BiHgO2I (space group Pnma) by r2SCAN+rVV10 -> density 8.44 g/cm³, cohesive energy 2.92 eV/atom
NiMnSe2 (space group P-3m1) by DFT-r2SCAN -> energy of formation -0.63 eV/atom
pyrargyrite (silver thioantimonite) (space group R3c) by DFT-PBE -> density 5.41 g/cm³, energy above competing phases 2 meV/atom, cohesive energy 2.92 eV/atom; vs observed: density = 5.8 g/cm³ (pyrargyrite, specific gravity, rounded)
NdVO2N (space group Pna21) by DFT-r2SCAN -> density 6.91 g/cm³, energy above competing phases 37 meV/atom
Cd2B2O5 (space group P-1) by DFT-r2SCAN -> density 5.14 g/cm³, energy above competing phases -3 meV/atom, cohesive energy 5.25 eV/atom
LiCeIr (space group Pnma) by DFT-r2SCAN -> calculated band gap 0.00 eV
Cs2SnGeBr6 (space group R3m) by r2SCAN+rVV10 -> volume 36.2 Å³/atom
K2AgAsSe4 (space group I-42m) by an optimally tuned hybrid (PBE-based, with a spin-orbit correction) -> calculated excess of the least direct gap over the band gap, by the optimally tuned hybrid 0.02 eV
Ca2AlNbO6 (space group P21/c) by DFT-PBE -> density 4.34 g/cm³, energy above competing phases -5 meV/atom, cohesive energy 6.29 eV/atom
YFe2Ge2 (space group I4/mmm) by DFT-r2SCAN -> density 6.87 g/cm³, energy above competing phases -28 meV/atom, cohesive energy 4.72 eV/atom, states at Fermi level 0.32 per eV per atom
Cs3RbAu4 (space group Pm-3m) by DFT-PBE -> calculated least direct gap 1.89 eV
Co3AuN (space group Pm-3m) by DFT-PBE -> volume 11.3 Å³/atom
KNiCoF6 (space group Pmmm) by r2SCAN+U -> calculated band gap 1.47 eV
Sr2BiTe2 (space group Pmn21) by GLLB-SC -> calculated excess of the least direct gap over the band gap in GLLB-SC 0.00 eV
BaIr4B4 (space group P42/n) by DFT-PBE -> calculated band gap 0.00 eV
BaSrMn2O6 (space group Fm-3m) by r2SCAN+U -> density 6.23 g/cm³, energy above competing phases 104 meV/atom